crystal, space group, method, second-order elastic constant C11 [GPa], second-order elastic constant C12 [GPa], second-order elastic constant C13 [GPa], second-order elastic constant C33 [GPa], second-order elastic constant C44 [GPa], second-order elastic constant C14 [GPa]
Y2Pt6P, R-3m, r²SCAN, 295, 127, 141, 273, 50.6, 1.4